DFT results

## Ta2IrB2 (space group P4/mbm)
r²SCAN results
E_f: -0.76 eV atom⁻¹

## ReWZnLaBa₃O₁₂ (space group R3m)
r²SCAN results
atomic volume: 13.5 Å3/atom